Simulation summary

Q: What does PBEsol + transition-state theory with r2SCAN vibrations give for the Ir surface vacancy on MnP-structured IrSi(010) with mixed Ir–Si termination (unreconstructed) (remark: the same calculation in r2SCAN missed its lab check on pure metals' adatoms; the perfect crystal would probably distort at 0 K; a lower path may exist; this ideal face wouldn't be stable in equilibrium; the crystal distorts easily, so it may depend on the cell; may not be converged with the cell's size)?
A: The log10 of the surface diffusion coefficient for mass transport times layer thickness, δD_s in cm³/s, at 100 °C along [100] for the stoichiometric crystal is -36.4, the log10 of the surface diffusion coefficient for mass transport times layer thickness, δD_s in cm³/s, at 300 °C along [100] for the stoichiometric crystal is -27.3 and the log10 of the surface diffusion coefficient for mass transport times layer thickness, δD_s in cm³/s, at 400 °C along [100] for the stoichiometric crystal is -24.8.

Q: What does PBEsol + transition-state theory with r2SCAN vibrations give for the Si vacancy on Si-terminated fluorite NiSi2(111) (unreconstructed, termination with the lowest surface energy) (remark: the same calculation in r2SCAN missed its lab check on pure metals' adatoms; which defect holds an off-stoichiometry is unsure; this ideal face wouldn't be stable in equilibrium)?
A: The log₁₀ δD (surface mass transport, cm³/s, 100 °C, stoichiometric) is -33.9, the log₁₀ δD (surface mass transport, cm³/s, 300 °C, stoichiometric) is -25.4 and the log₁₀ δD (surface mass transport, cm³/s, 400 °C, stoichiometric) is -23.0.